{"compound": "Ti diffusion in bulk Mo", "method": "DFT (PBEsol)", "remark": "the same calculation in r2SCAN missed its lab check", "energy of the substitutional Ti above the most stable state of Ti there [eV]": 0.00, "energy of the pair of substitutional Ti and a vacancy on Mo sites above the most stable state of Ti there [eV]": 2.99}